DFT results

GGA-PBEsol predicts that a single Ir adatom at a B-type step on Ir(111) with W in every other edge site (remark: the same calculation in r2SCAN+rVV10 missed its lab check on metal adatoms; the added element's arrangement is assumed) has an adatom adsorption energy at the lower step edge, referenced to the isolated atom (negative if bound) of -7.729 eV.
GGA-PBEsol predicts that a single Mo adatom at a close-packed Mo(110) step with Ta occupying half of the edge sites in alternation (remark: the same calculation in r2SCAN+rVV10 missed its lab check on metal adatoms; the added element's arrangement is assumed) has an adatom adsorption energy at the lower step edge, referenced to the isolated atom (negative if bound) of -6.648 eV.
r2SCAN+rVV10 gives one Ta adatom at the triangular-microfaceted B step of the Cu(111) surface (remark: this method missed its lab check on metal adatoms; the adatom is metastable, as it's lower once it enters or rearranges the surface; functionals disagree on its spin) an adatom adsorption energy at the lower step edge, referenced to the isolated atom (negative if bound) of -5.497 eV.
r2SCAN+rVV10 gives a single Rh adatom at a B-type step on Rh(111) with Mg in every other edge site (remark: this method missed its lab check on metal adatoms; the adatom is metastable, as it's lower once it enters or rearranges the surface; the slab's magnetism may be an artefact; the added element's arrangement is assumed) an adatom adsorption energy at the lower step edge, referenced to the isolated atom (negative if bound) of -5.023 eV.